Calculated properties

Compound, Symmetry, System, Theory, Remark, Net moment [μB/atom], lab value
NpAsS, P4/nmm, +1% biaxial strain in the (001) plane, r2SCAN+SOC, -, 1.2, -
trigonal Ir1 O6 Rh1 Sr1, P-31c, -, optB88-vdW, -, 0.2, -
YFeB, P4/nmm, +3% biaxial strain in the (001) plane, r2SCAN+rVV10, doubtful: it relaxed to a cell whose proportions differ from the given one's by over 8%, 0.5, -
FeAu3C6N6, P-31m, -, HSE, -, 0.1, -
monoclinic Co4 Ni2 Pd3, C2/m, -, HSE, -, 1.2, -
monoclinic strontium iron niobate, C2/m, uniaxially strained by +1.2% along [010], GGA-PBEsol, not the ground state, 0.5, -
K2CuC2O6, Fdd2, at 3 GPa, AM05, -, 0.1, -
tetragonal B2 Fe2 Ni1, P4/mbm, -, BLYP, -, 0.7, -
triclinic Co2 Cu2 Ni1, P-1, "P-1 ordering, 61% unlike pairs", GGA-PBEsol, -, 0.8, -
BeMnO2, I-42d, -, PBEsol+U, not the ground state, 1.2, -
rhombohedral Cr1 N4 Nb1 Ta2, R3m, -, DFT-LDA, doubtful: the result may owe much to the strain of another method's geometry, 0.3, -
MnBiNO, P4/nmm, at 12 GPa, HSE, -, 0.8, -
cubic Fe3 Pt1, Pm-3n, 120° magnetic order, r²SCAN, -, 0.0, "Fe3 Pt1 (Cu3Au (L1_2) type, ordered, Pm-3m): saturation moment per atom = 2.2 μB (extrapolated to 0 K, magnetization)"
Mn2FePtNi8, Cm, -0.8% biaxial strain in the (100) plane, HSE, -, 1.4, -
monoclinic Br4 Li1 V1, P2/m, collinear up-up-down state, HSE, -, 0.1, -
tetragonal Co2 Fe9 Ni1, P4/mmm, -, HSE, -, 2.6, -
tetragonal Al2 Ni5 Pd1, I4/mmm, -, HSE, -, 0.3, -
Sr2FeTaO6, P4/mmm, +1% biaxial strain in the (001) plane, v2-sregTM, -, 0.4, -
orthorhombic Fe1 Rb2 Se2, Ibam, -, HISS, doubtful: it relaxed to a cell whose proportions differ from the given one's by over 8%, 0.8, -
orthorhombic Fe2 O1 Y1, Imma, "uniaxial strain ∥ [010]: -1.5%, transverse dimensions constant", r²SCAN, -, 0.1, -
tetragonal Cl1 Cu1 La1 O7 Sb2, P4/mmm, -, WC, -, 0.1, -
cubic O1 Ti1 Y3, Pm-3m, keeping the Y3ZrO lattice, GGA-PBEsol, -, 0.3, -
tetragonal Mn1 P1 Sr1, P4/nmm, -, PBEsol+SOC, -, 0.5, -
cubic Mn1 O8 Zn6, Fm-3m, -, r²SCAN, -, 0.2, -